At the MS2 level, rhombohedral silver sulfide bromide (R32) (remark: doubtful: it includes the strain energy of another functional's geometry) shows a formation energy of -0.06 eV/atom.

At the PBE+D3(BJ) level, monoclinic Cs3BrI2 (C2/m) shows a volume of 46.1 Å³/atom.

According to DFT (PBE), a two-dimensional crystal of Hf2TiSnS8 (uniaxially strained in-plane by +1.5%, normal to a shortest lattice vector) has an electron affinity of 5.68 eV.

According to optB88-vdW, PdCoO2 delafossite (external pressure of 12 GPa) has a density of states within about 0.2 eV of the Fermi level of 0.158 states/eV per atom and a mean Fermi velocity of 5.313 10⁵ m/s.